Simulation summary

aqueous-phase [Ba(H2PO4)(H2O)8]+, capped square antiprismatic, singlet, ligand bound by 1 phosphoryl O, protonated at phosphoryl O ×2; ligand, in any protonation state: phosphate by B3LYP-D4/C-PCM with no outer waters -> bond length from Ba to the ligand's phosphoryl O 2.745 Å, shortest bond length from Ba to water 2.807 Å, longest bond length from Ba to water 2.961 Å